First-principles data

Task: estimate the DFT (r2SCAN) result for Si-site Zr (ZrSi) in amorphous O0.6667Hf0.1667Si0.1667 (average over sites, Fermi level at the valence band maximum, chemical potentials set to ω-phase zirconium and elemental silicon) (remark: the same calculation in HSE06 failed its lab check; a learned potential made the glass).
Answer: formation energy (charge +1) -0.72 eV, formation energy (charge 0) -0.69 eV and formation energy (charge -1) 3.83 eV